Calculated properties

TiCoPtZn (space group F-43m) | DFT-r2SCAN (remark: not the ground state) | theoretical density 11.09 g/cm3 | average nearest-neighbour interatomic distance 2.614 angstrom | lattice parameter a 6.037 angstrom | mean Pt-site bond distance (CN = 8) 2.614 angstrom
Ca4P2HBr (space group R-3m) | DFT-r2SCAN | average volume per atom 24.6 Å³/atom